Computed values

rhombohedral molybdenum disulfide, 2D sheet, 4-layer slab
functional: non-SCC DFTB+LJ (tight binding)
calculated band gap: 1.85 eV

(110)-oriented Li3Au surface (Fm-3m), d_slab = 11.0 Å
functional: DFT-PBEsol
average nearest-neighbour interatomic distance: 2.643 Å
slab thickness between the outermost nuclei: 9.188 Å
smallest interatomic separation: 2.577 Å